- hafnium germanate [I41/amd]: HSE06 a 6.678 angstrom, lattice parameter c 6.247 angstrom
- YAlC [Cmcm]: PET-OMAD-S (machine-learned potential) bulk modulus 99 GPa
- Be15FeCu16 [Fm-3m]: PBEsol+DMFT largest screened d-shell local moment in the paramagnetic phase 1.455 μB, instantaneous d-shell moment (maximum over sites) 2.093 μB
- Y7Rh3 [P63mc]: r²SCAN near-Fermi-level density of states (DOS, window half-width ≈ 0.4 eV) 1.021 states/eV per atom
- MgRh4Zn3 (11-20) surface [R-3m], slab thickness = 10.6 Å: LDA E_vac − EF 4.63 eV
- FeCo4Ni8 [C2/m], (100) surface, 7.8 Å film: r²SCAN E_vac − EF 4.51 eV
- TiRuO4 (001) surface [P21/c], slab thickness = 4.9 Å: LDA E_vac − EF 6.08 eV
- cadmium selenide [Fm-3m], W replacing Cd, 1 of 16 replaced: HSE06 calculated largest gap near EF 0.302 eV, calculated energy gap between occupied and unoccupied states 0.000 eV [measured: undoped CdSe (P63mc): band gap = 1.7 eV (bulk)]
- Mg2Pd3Zn4 [C2/m]: MS-PBEl calculated VBM–CBM gap 0.00 eV
- Sn2HfF8 [C2/m], two-dimensional (2D) nanosheet, 1 layer thick: HISS CBM effective mass 0.89 m0
- Ti2SiGe3 [C222], Al substituting for Si, 1 in 6: PBEsol near-Fermi-level density of states (DOS, window half-width ≈ 0.4 eV) 0.410 states/eV per atom
- LaGd3Cd12 [P-6m2]: PBEsol magnetic moment per atom 1.37 μ_B/atom